Formula & Symmetry & Method & Result \\
\hline
Ca$_{3}$Ta$_{3}$MoN$_{8}$ & R$\bar{3}$m, no. 166 & r2SCAN meta-GGA & mean Bader atomic volume of calcium 11.5 Å³; mean Bader atomic volume of tantalum 10.1 Å³; mean Bader atomic volume of molybdenum 11.2 Å³; mean Bader atomic volume of nitrogen 14.0 Å³ \\
Ti$_{2}$Mo$_{3}$Si$_{4}$ & P2$_{1}$/c, no. 14 & r2SCAN meta-GGA & mean Bader atomic volume of titanium 10.7 Å³; mean Bader atomic volume of molybdenum 15.5 Å³; mean Bader atomic volume of silicon 16.0 Å³ \\
Mg2Zn5 & Ibam & r2SCAN meta-GGA & mean Bader atomic volume of magnesium 6.6 Å³; mean Bader atomic volume of zinc 20.0 Å³ \\
VFeRh$_{4}$Zn$_{2}$ & P4/mmm, no. 123 & r2SCAN meta-GGA & mean Bader atomic volume of vanadium 9.2 Å³; mean Bader atomic volume of iron 10.2 Å³; mean Bader atomic volume of rhodium 16.5 Å³; mean Bader atomic volume of zinc 10.5 Å³ \\
Nb$_{2}$CoGa$_{3}$ & P6$_{3}$/mmc, no. 194 & r2SCAN meta-GGA & mean Bader atomic volume of niobium 15.8 Å³; mean Bader atomic volume of cobalt 13.5 Å³; mean Bader atomic volume of gallium 14.1 Å³ \\
Nd2Ir2O7 & Fd-3m & r2SCAN meta-GGA & mean Bader atomic volume of neodymium 15.7 Å³; mean Bader atomic volume of iridium 12.9 Å³; mean Bader atomic volume of oxygen 11.9 Å³ \\
ErB2C2 & P4/mbm & r2SCAN meta-GGA & mean Bader atomic volume of erbium 13.6 Å³; mean Bader atomic volume of boron 3.5 Å³; mean Bader atomic volume of carbon 14.4 Å³ \\
Ba$_{5}$Al$_{2}$Si$_{7}$ & C2/m, no. 12 & r2SCAN meta-GGA & mean Bader atomic volume of barium 29.0 Å³; mean Bader atomic volume of aluminum 13.9 Å³; mean Bader atomic volume of silicon 31.6 Å³ \\
cerium iridium iodide (Ce3IrI3) & I4132 & r²SCAN+rVV10 & mean Bader atomic volume of cerium 23.1 Å³; mean Bader atomic volume of iridium 35.3 Å³; mean Bader atomic volume of iodine 44.8 Å³ \\
Ba2WF8 & C2/m & r²SCAN+U & mean Bader atomic volume of barium 24.5 Å³; mean Bader atomic volume of tungsten 11.7 Å³; mean Bader atomic volume of fluorine 16.6 Å³ \\
Rb$_{3}$Y$_{2}$NpTe$_{6}$ & C2/m, no. 12 & r²SCAN+rVV10 & mean Bader atomic volume of rubidium 29.7 Å³; mean Bader atomic volume of yttrium 16.8 Å³; mean Bader atomic volume of neptunium 24.0 Å³; mean Bader atomic volume of tellurium 50.5 Å³ \\
ScPSe$_{3}$ & R$\bar{3}$, no. 148 & r²SCAN+rVV10 & mean Bader atomic volume of scandium 11.0 Å³; mean Bader atomic volume of phosphorus 16.4 Å³; mean Bader atomic volume of selenium 30.5 Å³ \\